Computed values

HfSiAs [P4/nmm, tetragonal] / r2SCAN meta-GGA / elastic stiffness C11 253 GPa / elastic stiffness C12 70.7 GPa / elastic stiffness C13 69.0 GPa / elastic stiffness C33 258 GPa / elastic stiffness C44 65.2 GPa / elastic stiffness C66 133 GPa
YZr2Pd9 [P4/mmm, tetragonal] / r2SCAN meta-GGA / worst-axis ρ0λ 41.1 ×10⁻¹⁶ Ω m²
C8H8CdN6S2 [P21/c] / HSE06 hybrid DFT / calculated band gap Eg 5.41 eV
Li2NpPuF8 [I-4, tetragonal] / r2SCAN+U / mean atomic volume 13.3 A^3/atom
LaScO2Se [Cmcm, orthorhombic] / r2SCAN meta-GGA / hull distance 95 meV atom⁻¹ / E_coh 6.51 eV/atom / ρ 5.41 g/cc
U2O2Cl4F [Cmmm, orthorhombic] / HSE06 hybrid DFT / calculated min. direct gap 1.32 eV
BaMg2Se3 [Immm, orthorhombic] / r2SCAN+rVV10 / average electron effective mass 0.44 m0
Ba3Au2Ge4 [C2/m] / r2SCAN meta-GGA / elastic stiffness C44 29.9 GPa / elastic stiffness C55 32.1 GPa / elastic stiffness C66 29.2 GPa / elastic stiffness C15 -5.8 GPa / elastic stiffness C25 -8.6 GPa / elastic stiffness C35 -9.3 GPa
Rb3RuO3 [Cmcm, orthorhombic] / r2SCAN shifted to the HSE06 gap / refractive index n along [100] at λ = 589 nm 1.99 / refractive index for 589 nm light polarised parallel to the b-axis 1.90 / refractive index along the c axis at 589 nm 1.86
Zr3Ti2Au3 [P63/mcm, hexagonal] / r2SCAN meta-GGA / heat of formation -0.48 eV/atom
Hf4InGeC2 [P-6m2, hexagonal] / r2SCAN meta-GGA / optical reflectivity R at 450 nm 46 % / optical reflectivity R at 550 nm 50 % / optical reflectivity R at 633 nm 54 % / optical reflectivity R at 650 nm 54 %
Y4GeTe3 [Cmmm, orthorhombic] / r2SCAN+rVV10 / shortest Y–Ge bond length 2.85 angstrom / shortest Y–Te bond length 3.05 angstrom
C16H16N2O2 [P-1, triclinic] / r2SCAN+rVV10 / electron density-of-states effective mass 3.8 m0 / 300 K effective density of conduction-band states NC 1.8e+20 cm^-3 / splitting between the lowest and second-lowest conduction bands 1.04 eV / effective mass of a hole (m*h) 3.9 m0 / hole DOS mass mdh 4.4 m0 / effective DOS Nv (T = 300 K) 2.3e+20 cm^-3
Mg2NiIr3Sn4 [P-4m2, tetragonal] / r2SCAN meta-GGA / shear modulus 17.0 GPa / Young's modulus 48.5 GPa / Poisson's ratio 0.43 / ρ 9.67 g/cc / bulk modulus (K) 112 GPa / universal elastic anisotropy index 2.3
Ca4PdCu3 [Pmm2, orthorhombic] / r2SCAN meta-GGA / worst-axis ρ0λ 34.4 ×10⁻¹⁶ Ω m²
C15H9BrMnN3O3 [P-1, triclinic] / r2SCAN+rVV10 / energy separation between the two highest valence bands 0.01 eV
YHCl2 [P63/mmc, hexagonal] / r2SCAN+rVV10 / effective mass of electrons in the (001) plane 2.0 m0 / me*[001] 3.6 m0
FeNiPd4 [Cmmm, orthorhombic] / r2SCAN meta-GGA / Bader volume averaged over Fe sites 10.1 Å³ / Bader volume averaged over Ni sites 11.0 Å³ / Bader volume averaged over Pd sites 15.5 Å³
Sr2Zn [C2/m, monoclinic] / r2SCAN meta-GGA / average Sr Bader charge 0.93 e / average Zn Bader charge -1.85 e
CaAg2Au4Al [R-3m, rhombohedral] / r2SCAN meta-GGA / shortest Au–Al bond length 2.54 angstrom / shortest Ag–Au bond length 2.76 angstrom / shortest Ca–Au bond length 3.01 angstrom
AmCm(PO4)2 [I-4m2] / r2SCAN meta-GGA / electron density-of-states effective mass 14 m0 / 300 K effective density of conduction-band states NC 1.4e+21 cm^-3 / spacing of the two lowest conduction bands in the spin channel of the CBM 2.61 eV / energy separation to the opposite-spin conduction band minimum 2.47 eV / effective mass of a hole (m*h) 15 m0 / hole DOS mass mdh 10 m0
Sr3BiI3 [Pm-3m, cubic] / r2SCAN+rVV10 / Bader volume averaged over Sr sites 21.2 Å³ / Bader volume averaged over Bi sites 61.4 Å³ / Bader volume averaged over I sites 56.0 Å³
K2Pd2USe4 [C2/m, monoclinic] / r2SCAN+rVV10 / maximum sphere-projected spin moment 1.59 μ_B
Ti5Co2 [C2/c] / r2SCAN meta-GGA / worst-axis ρ0λ 60.6 ×10⁻¹⁶ Ω m²
K3Y2SbTe6 [C2/m] / r2SCAN+rVV10 / electron density-of-states effective mass 3.3 m0 / 300 K effective density of conduction-band states NC 1.5e+20 cm^-3 / splitting between the lowest and second-lowest conduction bands 0.04 eV / effective mass of a hole (m*h) 1.3 m0 / hole DOS mass mdh 5.0 m0 / effective DOS Nv (T = 300 K) 2.8e+20 cm^-3
Zr2Ag [C2/m, monoclinic] / r2SCAN meta-GGA / average Zr Bader charge 0.53 e / average Ag Bader charge -1.06 e
Ca2NCl [R-3m] / r2SCAN meta-GGA / bulk modulus divided by modulus of rigidity 1.49 / longitudinal elastic wave velocity (vl) 6.58 km/s / shear sound velocity 3.91 km/s / vm 4.33 km/s / Debye temperature 484 K / minimum lattice contribution to the thermal conductivity 1.1 W m-1 K-1
SrAgIn [Imm2, orthorhombic] / r2SCAN meta-GGA / heat of formation -0.46 eV/atom
Dy4MgRh [F-43m, cubic] / r2SCAN meta-GGA / real part of the relative permittivity at 633 nm -0.29 / ε2 at 633 nm 19
Mg2Co2Ga [P4/mbm, tetragonal] / r2SCAN meta-GGA / elastic stiffness C11 164 GPa / elastic stiffness C12 112 GPa / elastic stiffness C13 37.3 GPa / elastic stiffness C33 157 GPa / elastic stiffness C44 50.2 GPa / elastic stiffness C66 53.6 GPa
EuDyCuS3 [Pnma] / HSE06 hybrid DFT (remark: 4f levels left out) / calculated band gap Eg 1.51 eV
ZrTaRh2 [Amm2, orthorhombic] / r2SCAN meta-GGA / Zr 4d partial density of states at the Fermi level per eV per Zr atom 0.79 / Ta 5d partial density of states at the Fermi level per eV per Ta atom 0.94 / Rh 4d partial density of states at the Fermi level per eV per Rh atom 0.33